First-principles data

PBEsol run on orthorhombic bismuth oxide (space group Fdd2), +2% biaxial strain in (010), no Poisson relaxation finished: energy relative to the unstrained cell = 4.355 meV/atom, mean in-plane stress, positive in tension = 2.220 GPa
PBEsol run on CuAu-I ordered InGaAs₂, (001) plane strained biaxially by -0.8% finished: energy relative to the unstrained cell = 0.953 meV/atom, mean in-plane stress, positive in tension = -0.731 GPa